First-principles data

CaBi2ZrO6 (R-3) by PBEsol (remark: without LO-TO splitting) -> ω_max(Γ) 649 cm^-1